DFT results

DFT-r2SCAN run on ruthenium silicide (Ru₂Si) in Pnma, vacancy-mediated Ru self-diffusion jump, diffusion step of 2.69 Å between crystallographically equivalent Ru sites on 4c, each with Si as closest atom at 2.45 Å, displacement -0.5, 0, -0.08 in lattice coordinates (remark: not checked against measurements) finished: forward hop barrier = 1.99 eV
DFT-r2SCAN run on niobium (Nb) in Im-3m, migration of a substitutional Ta impurity atom into a neighboring V_Nb, jump vector (0.5, 0.5, 0.5) in fractional coordinates, jump length 2.86 Å (remark: not checked against measurements) finished: forward hop barrier = 0.82 eV
RPBE run on iridium monosilicide (IrSi) in Pnma, vacancy-mediated Si self-diffusion jump, jump vector (-0.5, 0, 0.37) in fractional coordinates, jump length 3.62 Å (remark: not checked against measurements; the crystal distorts easily, so it may depend on the cell; may depend on the cell's size) finished: forward hop barrier = 2.17 eV
DFT-r2SCAN run on silver (Ag) in Fm-3m, migration of a substitutional Re impurity atom into a neighboring V_Ag, jump vector (0, 0.5, 0.5) in fractional coordinates, jump length 2.9 Å (remark: not checked against measurements; sensitive to the k-points; not relaxed in its magnetic state) finished: forward hop barrier = 0.89 eV
DFT-PBEsol run on Au in Fm-3m, jump of one solute Ga atom into a neighboring Au vacancy, 2.92 Å jump with fractional vector 0, 0.5, 0.5 (remark: not checked against measurements) finished: forward hop barrier = 0.20 eV
DFT-r2SCAN run on tungsten (W) in Im-3m, vacancy-mediated jump of one V solute atom into an adjacent vacant W site, jump vector (0.5, 0.5, 0.5) in fractional coordinates, jump length 2.74 Å (remark: not checked against measurements) finished: forward hop barrier = 1.65 eV
RPBE run on ruthenium (Ru) in P6₃/mmc, migration of a substitutional Nb impurity atom into a neighboring V_Ru, jump vector (0.33, 0.67, 0.5) in fractional coordinates, jump length 2.64 Å (remark: not checked against measurements) finished: forward hop barrier = 0.94 eV
DFT-PBEsol run on HfSi in Pnma, jump of one host Si atom into a neighboring Si vacancy, 3.63 Å jump with fractional vector 0.5, 0, -0.22 (remark: not checked against measurements) finished: forward hop barrier = 3.47 eV
RPBE run on calcium disilicide (CaSi₂) in R-3m, vacancy-mediated Ca self-diffusion jump, jump vector (0, 1, 0) in fractional coordinates, jump length 3.87 Å (remark: not checked against measurements) finished: forward hop barrier = 1.10 eV
DFT-r2SCAN run on tantalum (Ta) in Im-3m, migration of a substitutional Rh impurity atom into a neighboring V_Ta, jump vector (0.5, 0.5, 0.5) in fractional coordinates, jump length 2.86 Å (remark: not checked against measurements) finished: forward hop barrier = 1.31 eV
DFT-PBEsol run on rhodium silicide (Rh₂Si) in Pnma, vacancy-mediated Si self-diffusion jump, jump vector (-0.5, 0, -0.29) in fractional coordinates, jump length 3.46 Å (remark: not checked against measurements) finished: forward hop barrier = 2.79 eV
DFT-PBEsol run on ditantalum silicide (Ta₂Si) in I4/mcm, vacancy-mediated Ta self-diffusion jump, jump vector (0.5, 0.17, 0) in fractional coordinates, jump length 3.26 Å (remark: not checked against measurements) finished: forward hop barrier = 4.44 eV